{"formula": "Br2InRb", "sg": "R-3m", "xc": "DFT-HSE06", "calculated Eg [eV]": 3.36}